| formula | symmetry | functional | result |
|---|---|---|---|
| ScAlO3 | R-3 | r2SCAN shifted to the HSE06 gap | energy at which direct absorption first reaches 1 per micrometre 6.47 eV; calculated excess of the optical onset over the energy gap 0.10 eV; energy at which direct absorption first reaches 10 per micrometre 6.61 eV; direct optical absorption coefficient α at λ = 589 nm 0.00 per μm; photovoltaic efficiency limit of a 0.5 μm film from direct optical transitions 0.0 % |
| CrCo2Ir | Amm2 | DFT (r2SCAN) | distance between nearest cobalt atoms 2.50 Å; minimum cobalt–iridium bond distance d_min 2.56 Å; minimum chromium–cobalt bond distance d_min 2.56 Å |
| Fr2NaTlF6 | Fm-3m | DFT (r2SCAN) | ΔHf -2.65 eV atom⁻¹ |
| Ta4NbRu3 | P4/mmm | DFT (r2SCAN) | compression modulus 253 GPa |
| AgTe2 | Pnnm | r2SCAN+rVV10 | ΔHf -0.03 eV atom⁻¹ |
| ordered Y3GeTe1.5S0.5 | C2/m | r2SCAN+rVV10 | ΔHf -1.62 eV atom⁻¹ |
| Y2Rh3Ir2B4 | Fmmm | DFT (r2SCAN) | modulus of rigidity (G) 104 GPa; modulus of elasticity 269 GPa; lateral contraction ratio ν 0.29; ρ 10.1 g/cm^3; incompressibility K 208 GPa; elastic anisotropy (universal index) 0.29 |
| CaNiGeSi | Cmcm | DFT (r2SCAN) | ΔHf -0.63 eV atom⁻¹ |
| Mg3Ag4 | R-3 | DFT (r2SCAN) | minimum magnesium–silver bond distance d_min 2.83 Å; distance between nearest silver atoms 2.85 Å |
| Ti3Ni2IrGa3 | P-62m | DFT (r2SCAN) | interband contribution to ε2 at 0.5 eV 26; interband contribution to ε2 at 0.75 eV 21; interband contribution to ε2 at 1 eV 30; interband contribution to ε2 at 1.25 eV 23; interband contribution to ε2 at 1.5 eV 23; interband contribution to ε2 at 2 eV 30 |
| Ca2MnNi4As3 | P-4m2 | DFT (r2SCAN) | mean Bader atomic volume of calcium 12.8 Å3; mean Bader atomic volume of manganese 13.6 Å3; mean Bader atomic volume of nickel 14.5 Å3; mean Bader atomic volume of arsenic 20.7 Å3 |
| MgV4O8 | C2 | r2SCAN+U | ΔHf -2.52 eV atom⁻¹ |
| C16H11AgF2N3O2P | P-1 | r2SCAN+rVV10 shifted to the HSE06 gap | static refractive index n(0) 1.90; high-frequency dielectric constant 3.59; real part of the complex refractive index at 589 nm 2.03; long-wavelength Δn 0.825; birefringence value (Δn) at λ = 589 nm 1.054; energy at which direct absorption first reaches 1 per micrometre 2.64 eV |
| Au5Zn2Al | Pbam | DFT (r2SCAN) | interband contribution to ε2 at 0.5 eV 81; interband contribution to ε2 at 0.75 eV 30; interband contribution to ε2 at 1 eV 15; interband contribution to ε2 at 1.25 eV 18; interband contribution to ε2 at 1.5 eV 20; interband contribution to ε2 at 2 eV 16 |
| Zr2NbSn | P4/mmm | DFT (r2SCAN) | average net Bader charge per Zr atom 0.90 e; average net Bader charge per Nb atom -0.40 e; average net Bader charge per Sn atom -1.40 e |
| SrRhGa4 | Pmma | DFT (r2SCAN) | L* value 81; redness (a*) 0.00; CIE b* 0.00; chroma in the CIE L*a*b* colour space 1 |
| Sr3CuSn3 | C2/m | DFT (r2SCAN) | average net Bader charge per Sr atom 1.34 e; average net Bader charge per Cu atom -0.47 e; average net Bader charge per Sn atom -1.18 e |
| La2Pd2O5 | P42/m | DFT (r2SCAN) | C11 215 GPa; C12 99.7 GPa; C13 98.0 GPa; C33 285 GPa; C44 48.7 GPa; C66 60.7 GPa |
| BaYAuSe3 | C2/m | r2SCAN+rVV10 | mean Bader atomic volume of barium 26.1 Å3; mean Bader atomic volume of yttrium 15.1 Å3; mean Bader atomic volume of gold 26.3 Å3; mean Bader atomic volume of selenium 31.7 Å3 |
| C6H16MgO8 | P21/c | hybrid DFT (HSE06) | calculated lowest direct bandgap 7.25 eV; calculated electronic band gap Eg with SOC included 7.25 eV |
| Na2LaAcSe4 | P2/m | r2SCAN+rVV10 | electron effective mass along a direction 4° from [10−1] 0.53 m₀; effective mass of electrons along the crystallographic b axis 0.67 m₀; electron effective mass along a direction 7° from [101] 0.70 m₀ |
| nickel tantalate (NiTa2O6) | P321 | r2SCAN+U | C11 345 GPa; C12 149 GPa; C13 172 GPa; C33 354 GPa; C44 136 GPa; C14 0.0 GPa |
| MnNi6Rh2 | C2/m | DFT (r2SCAN) | distance between nearest nickel atoms 2.46 Å; minimum nickel–rhodium bond distance d_min 2.51 Å; minimum manganese–rhodium bond distance d_min 2.56 Å |
| YSc2In3Te6 | C2/m | hybrid DFT (HSE06) | calculated electronic band gap Eg with SOC included 0.00 eV |